Calculated properties

LDA on r²SCAN+rVV10 geometries gives a free-standing (112) film of 8 cation layers cut from tetragonal (P42/nmc) HfO2 (indexed on a 3.6 × 3.6 × 5.2 Å cell, with 3 NH3 taken up on each face per 36 Å² cell) (remark: not checked against measurements; the film left that phase as it relaxed, and what it became depends on the search) a surface excess energy per unit area relative to the parent crystal and gaseous NH3 at 0 K, averaged over both sides of -0.272 J/m² and an energy with respect to the bulk monoclinic (P21/c) phase and isolated NH3 at 0 K of 37.5 meV per cation.
PBEsol on r²SCAN+rVV10 geometries predicts that a (0001)-cut slab of B4 (wurtzite, P63mc) ZnO with 6 cationic layers and vacuum on both sides (bare) (remark: not checked against measurements; the relaxation didn't fully converge; unsure, as the film's gap is nearly or fully closed in r2SCAN+rVV10; includes the effect of the field from its faces' net charge; it may have no barrier to the lower form; only metastable) has a slab energy in excess of the bulk crystal divided by the total area of both surfaces of 1.656 J/m² and a total energy with respect to the bulk wurtzite structure (space group P63mc) of 311.4 meV per cation.
LDA on r²SCAN+rVV10 geometries predicts that a free-standing (011) film of 8 cation layers cut from polar orthorhombic (Pca21) Hf0.5Zr0.5O2 (polar axis c, Hf and Zr in alternate planes, at +1.5% biaxial strain, bare) (remark: not checked against measurements; includes the effect of the field from its faces' net charge; it may have no barrier to the lower form; only metastable) has a surface excess energy per unit area, averaged over both sides and referenced to the equally strained crystal of 1.993 J/m² and a total energy referenced to the zero-strain bulk monoclinic phase (space group P21/c) of 681.0 meV per cation.